Calculated properties

When the C–C complex (C(O)–C(O)) in monoclinic ZrO₂ is calculated with r2SCAN meta-GGA (remark: a level of C_O–C_O may be missing), the lowest total energy found for defects 3.66 Å apart minus that of the nearest pair in the -4 charge state is -0.18 eV and the lowest total energy found for defects 3.88 Å apart minus that of the nearest pair in the -4 charge state is -0.23 eV.
We ran r2SCAN meta-GGA on the Zn–Zn complex (Zn(Cu)–Zn(Cu)) in cubic Cu₂O [No. 224] and found that its lowest total energy found for defects 4.25 Å apart minus that of the nearest pair in the +2 charge state is 0.00 eV.
When C on O's site next to Zr on Hf's site in monoclinic HfO2 [P21/c] is calculated with r2SCAN meta-GGA, the lowest total energy found for defects 4.6 Å apart minus that of the nearest pair in the -2 charge state is 0.10 eV and the lowest total energy found for defects 4.92 Å apart minus that of the nearest pair in the -2 charge state is 0.08 eV.
When the Mg–B complex (Mg(Al)–B(Al)) in AlN is calculated with r2SCAN meta-GGA, the lowest total energy found for defects 4.37 Å apart minus that of the nearest pair in the -1 charge state is 0.12 eV.
When a Zn-vacancy complex (V(Si)–Zn(Si)) in Si is calculated with r2SCAN meta-GGA, the lowest total energy found for defects 4.52 Å apart minus that of the nearest pair in the -2 charge state is 1.54 eV and the lowest total energy found for defects 5.45 Å apart minus that of the nearest pair in the -2 charge state is 1.55 eV.
We ran r2SCAN meta-GGA on the Ga–As complex (Ga(As)–As(Ga)) in GaAs and found that its lowest total energy found for defects 4.7 Å apart minus that of the nearest pair in the 0 charge state is 1.52 eV.
When the vacancy–Ga complex (V(Zn)–Ga(Zn)) in ZnO is calculated with r2SCAN meta-GGA, the lowest total energy found for defects 4.56 Å apart minus that of the nearest pair in the -1 charge state is 0.31 eV.
We ran r2SCAN meta-GGA on Al on Si's site next to F on O's site in ZrSiO4 [I41/amd] and found that its lowest total energy found for defects 3.32 Å apart minus that of the nearest pair in the 0 charge state is 0.76 eV, its lowest total energy found for defects 3.56 Å apart minus that of the nearest pair in the 0 charge state is 0.77 eV, its lowest total energy found for defects 4.01 Å apart minus that of the nearest pair in the 0 charge state is 0.62 eV and its lowest total energy found for defects 4.36 Å apart minus that of the nearest pair in the 0 charge state is 0.78 eV.
When Ga on In's site next to N on O's site in bixbyite In2O3 [Ia-3] is calculated with r2SCAN meta-GGA, the lowest total energy found for defects 4.01 Å apart minus that of the nearest pair in the -1 charge state is -0.02 eV, the lowest total energy found for defects 4.11 Å apart minus that of the nearest pair in the -1 charge state is -0.07 eV and the lowest total energy found for defects 4.55 Å apart minus that of the nearest pair in the -1 charge state is -0.04 eV.
When the Sc–Be complex (Sc(Ga)–Be(Ga)) in GaN is calculated with r2SCAN meta-GGA, the lowest total energy found for defects 4.5 Å apart minus that of the nearest pair in the -1 charge state is 0.05 eV.
We ran r2SCAN meta-GGA on the N–Be complex (N(C)–Be(Si)) in 4H-SiC and found that its lowest total energy found for defects 3.61 Å apart minus that of the nearest pair in the -1 charge state is 1.00 eV and its lowest total energy found for defects 3.62 Å apart minus that of the nearest pair in the -1 charge state is 0.99 eV.
We ran r2SCAN meta-GGA on the vacancy–Al complex (V(O)–Al(Ti)) in rutile TiO₂ [No. 136] (remark: sensitive to the host's soft mode) and found that its lowest total energy found for defects 3.49 Å apart minus that of the nearest pair in the +1 charge state is 0.18 eV, its lowest total energy found for defects 3.56 Å apart minus that of the nearest pair in the +1 charge state is 0.19 eV, its lowest total energy found for defects 4.08 Å apart minus that of the nearest pair in the +1 charge state is 0.26 eV, its lowest total energy found for defects 4.52 Å apart minus that of the nearest pair in the +1 charge state is 0.18 eV and its lowest total energy found for defects 4.57 Å apart minus that of the nearest pair in the +1 charge state is 0.20 eV.
We ran r2SCAN meta-GGA on the Ti–S complex (Ti(Ga)–S(O)) in monoclinic Ga₂O₃ and found that its lowest total energy found for defects 3.53 Å apart minus that of the nearest pair in the +1 charge state is -0.38 eV, its lowest total energy found for defects 3.65 Å apart minus that of the nearest pair in the +1 charge state is -0.35 eV and its lowest total energy found for defects 4.4 Å apart minus that of the nearest pair in the +1 charge state is -0.28 eV.
When the Mg–F complex (Mg(Sc)–F(O)) in cubic Sc₂O₃ [No. 206] is calculated with r2SCAN meta-GGA, the lowest total energy found for defects 3.87 Å apart minus that of the nearest pair in the 0 charge state is 0.29 eV, the lowest total energy found for defects 4.0 Å apart minus that of the nearest pair in the 0 charge state is 0.28 eV and the lowest total energy found for defects 4.41 Å apart minus that of the nearest pair in the 0 charge state is 0.26 eV.
We ran r2SCAN meta-GGA on O on S's site next to a vacancy of Mo in 2H-MoS2 [P63/mmc] and found that its lowest total energy found for defects 3.98 Å apart minus that of the nearest pair in the 0 charge state is 0.33 eV, its lowest total energy found for defects 4.61 Å apart minus that of the nearest pair in the 0 charge state is 0.29 eV and its lowest total energy found for defects 5.08 Å apart minus that of the nearest pair in the 0 charge state is 0.09 eV.
When the vacancy–N complex (V(O)–N(O)) in cubic Y₂O₃ [No. 206] is calculated with r2SCAN meta-GGA, the lowest total energy found for defects 3.93 Å apart minus that of the nearest pair in the +1 charge state is 0.38 eV, the lowest total energy found for defects 4.24 Å apart minus that of the nearest pair in the +1 charge state is 0.24 eV, the lowest total energy found for defects 4.55 Å apart minus that of the nearest pair in the +1 charge state is 0.22 eV, the lowest total energy found for defects 4.57 Å apart minus that of the nearest pair in the +1 charge state is 0.16 eV, the lowest total energy found for defects 4.67 Å apart minus that of the nearest pair in the +1 charge state is 0.46 eV and the lowest total energy found for defects 4.87 Å apart minus that of the nearest pair in the +1 charge state is 0.52 eV.
We ran r2SCAN meta-GGA on the N–Ga complex (N(O)–Ga(Zn)) in monoclinic InGaZnO₄ [No. 10] (ordered alloy structure) and found that its lowest total energy found for defects 3.79 Å apart minus that of the nearest pair in the 0 charge state is 0.54 eV, its lowest total energy found for defects 3.85 Å apart minus that of the nearest pair in the 0 charge state is 0.56 eV, its lowest total energy found for defects 4.04 Å apart minus that of the nearest pair in the 0 charge state is 0.42 eV and its lowest total energy found for defects 5.02 Å apart minus that of the nearest pair in the 0 charge state is 0.54 eV.
We ran r2SCAN meta-GGA on the Ga–Ga complex (Ga(Ge)–Ga(Ge)) in Ge and found that its lowest total energy found for defects 4.01 Å apart minus that of the nearest pair in the -2 charge state is -0.28 eV, its lowest total energy found for defects 4.71 Å apart minus that of the nearest pair in the -2 charge state is -0.34 eV and its lowest total energy found for defects 5.68 Å apart minus that of the nearest pair in the -2 charge state is -0.36 eV.
We ran r2SCAN meta-GGA on the In–Cl complex (In(Cd)–Cl(Te)) in CdTe and found that its lowest total energy found for defects 5.44 Å apart minus that of the nearest pair in the +2 charge state is -0.25 eV.
When F on O's site next to a vacancy of Al in rhombohedral LaAlO3 [R-3c] is calculated with r2SCAN meta-GGA, the lowest total energy found for defects 4.14 Å apart minus that of the nearest pair in the -2 charge state is 0.74 eV, the lowest total energy found for defects 4.34 Å apart minus that of the nearest pair in the -2 charge state is 0.77 eV and the lowest total energy found for defects 4.35 Å apart minus that of the nearest pair in the -2 charge state is 0.76 eV.